DFT results

formula; functional; remark; nearest-neighbour distance to O at the saddle point for the most facile hop [Å]; height h at the TS of the most favorable hop, above the top atom of the clean surface [Å]; Bader charge in the transition state (TS) of the easiest hop [e]; size of the adatom's Hirshfeld spin moment at the activated state of the easiest hop [μB]
one Cu adatom on 0.25 ML O/Ru(0001); r2SCAN+rVV10; "the slab's magnetism may be an artefact; the added element's arrangement is assumed"; 2.25; 0.83; 0.27; 0.00
Mo monomer on bare MgO(100); r2SCAN+rVV10; -; 2.97; 2.60; -0.02; 5.51
single Ti atom adsorbed on TiN(111) with a complete O overlayer at the bulk-continuation N sites; r2SCAN+rVV10; an idealized termination; 1.90; 1.34; 1.47; 1.65